Simulation summary

Compound; Space group; System; Method; Remark; Average inverse relaxation time for phonon-defect scattering at 2 THz [ns⁻¹]; Average inverse relaxation time for phonon-defect scattering at 3 THz [ns⁻¹]; Average inverse relaxation time for phonon-defect scattering at 4 THz [ns⁻¹]; Average inverse relaxation time for phonon-defect scattering at 6 THz [ns⁻¹]; Average inverse relaxation time for phonon-defect scattering at 8 THz [ns⁻¹]; Average inverse relaxation time for phonon-defect scattering at 12 THz [ns⁻¹]
3C-SiC; F-43m; Ga on C's site, charge +2, 3 unpaired electrons, no free-carrier scattering, 1e20 defects/cm³; r2SCAN + T-matrix and Boltzmann transport; "this method missed its lab check on dopants that give free carriers; the defect's scattering is probably a little low; leaves out scattering by the defect's spin or reorientation"; 0.69; 8.1; 390; 60; 120; 120